DFT results

Q: What does r2SCAN meta-GGA give for HgGaSbTe [R3m, No. 160]?
A: The lowest optical phonon at the zone centre (negative if imaginary) is 26.35 cm⁻¹ and the lattice thermal conductivity across the c axis at 300 K is 2.487 W/(m K).

Q: What does DFT (PBEsol) give for beta-nickel monoaluminide (+4.5% shear strain between [001] and [110])?
A: The lowest optical phonon at the zone centre (negative if imaginary) is 272.6 cm⁻¹.

Q: What does r2SCAN meta-GGA give for bismuth tantalate [I4_1/a, No. 88]?
A: The lowest optical phonon at the zone centre (negative if imaginary) is 59.86 cm⁻¹.

Task: estimate the r2SCAN meta-GGA result for GePbSi2C3Sn [Cm].
Answer: lowest optical phonon at the zone centre (negative if imaginary) 102.4 cm⁻¹

Q: What does DFT (PBEsol) give for SrTiF6 [R-3m]?
A: The lowest optical phonon at the zone centre (negative if imaginary) is -49.87 cm⁻¹.

Task: estimate the PET-OMat-S (machine-learned potential) result for ordered MgSe0.5Te0.5 [R-3m, No. 166] (+1% uniaxial strain along [1-100], other dimensions held).
Answer: lowest optical phonon at the zone centre (negative if imaginary) 66.18 cm⁻¹

Q: What does PET-OMat-S (machine-learned potential) give for Fe3Ga [Immm]?
A: The lowest optical phonon at the zone centre (negative if imaginary) is 152.2 cm⁻¹.

Q: What does r2SCAN meta-GGA give for RbLi2InBr5Cl [P1, No. 1] (at 4 GPa)?
A: The lowest optical phonon at the zone centre (negative if imaginary) is 44.67 cm⁻¹, the mean electronic relative permittivity is 3.151 and the long-wavelength refractive index (mean over directions) is 1.775.